Task: estimate the BEEF-vdW result for a bismuth-for-vanadium substitution (Bi<sub>V</sub>) (site 2 of 2) in monoclinic Mo2 S3 Se5 V2 (space group Pm, no. 6) (1 out of 4) (remark: doubtful: it includes the strain energy of another functional's geometry).
Answer: energy of substitution 4.6 eV

Q: What does DFT-r2SCAN give for an arsenic-for-antimony substitution (As<sub>Sb</sub>) (site 1 of 2) in tetragonal Sb5 Sc8 Sn1 (space group I-4, no. 82) (1 out of 10)?
A: The energy of substitution is -0.6 eV.

Q: What does DFT-PBEsol give for a lanthanum-for-yttrium substitution (La<sub>Y</sub>) in tetragonal Ag1 C1 Ru1 Y2 (space group P4/mmm, no. 123) (1 out of 12)?
A: The energy of substitution is 0.6 eV.

Task: estimate the MACE-MPA-0 (machine-learned potential) result for a cobalt-for-platinum substitution (Co<sub>Pt</sub>) (next to 3 Pt and 3 Te) in mitrofanovite Pt<sub>3</sub>Te<sub>4</sub> (1 out of 12).
Answer: energy of substitution 1.1 eV